r²SCAN+U predicts that MgNiGe2O6 (C2/c) has a mean Ni spin moment together with the spin it induces in its surroundings of 2 μ_B. r²SCAN+U predicts that MnSnSbO6 (C2/c) has a mean Mn spin moment together with the spin it induces in its surroundings of 4 μ_B. r²SCAN predicts that BaLaCrO4 (I4mm) has a mean Cr spin moment together with the spin it induces in its surroundings of 2.94 μ_B. r²SCAN+U predicts that Fe(TeO3)F (P2_1/c) has a mean Fe spin moment together with the spin it induces in its surroundings of 5 μ_B. r²SCAN gives LiY2Ti2O5S2 (Immm) a mean Ti spin moment together with the spin it induces in its surroundings of 0.40 μ_B. r²SCAN gives Ce4FeO10 (P2/c) a mean Fe spin moment together with the spin it induces in its surroundings of 4.28 μ_B. r²SCAN+U+rVV10 predicts that MoOCl3 (P2_1/c) has a mean Mo spin moment together with the spin it induces in its surroundings of 1 μ_B. r²SCAN+U predicts that fresnoite-type Ba2VSi2O8 has a mean V spin moment together with the spin it induces in its surroundings of 1 μ_B.